crystal, space group, theory, mean interband ε2 from 800 to 2500 nm
SrLa2Pd4As4, Pmmm, DFT (r2SCAN), 22
YMo2Si2C, No. 123, DFT (r2SCAN), 30
ZrRhB4, No. 55, DFT (r2SCAN), 39
Ho2ReB6, No. 55, DFT (r2SCAN), 18
MgNbRh2, No. 139, DFT (r2SCAN), 30
Sc3RuGa2, P4/mmm, DFT (r2SCAN), 18
TiMn4Al3, No. 123, DFT (r2SCAN), 26
NbPd2Au2, C2/m, DFT (r2SCAN), 32
Ag2PtIn, P4/mmm, DFT (r2SCAN), 27
MgIrSn4, No. 140, DFT (r2SCAN), 37
Hf2MnPt, No. 123, DFT (r2SCAN), 21
VMo2Ir3, Pmmm, DFT (r2SCAN), 35